| Formula | System | Functional | ∠C–F–Si [°] |
|---|---|---|---|
| 4H-silicon carbide | oxygen-fluorine pair (O_i–F_i), 4H polytype, charge +1, Cs symmetry, atom: the defect's F, with 1 C and 1 Si as neighbours | DFT (r2SCAN) | 98 |